| compound | symmetry | method | shear modulus (Hill average) [GPa] | Young's modulus (Hill average) [GPa] | elastic constant C11 [GPa] | elastic constant C12 [GPa] | elastic constant C13 [GPa] | elastic constant C33 [GPa] |
|---|---|---|---|---|---|---|---|---|
| SrLa4Ag5 | P4/mmm, tetragonal | PET-MAD-S 1.6 (machine-learned potential) | 11.28 | 31.28 | 53.43 | 41.35 | 41.80 | 56.94 |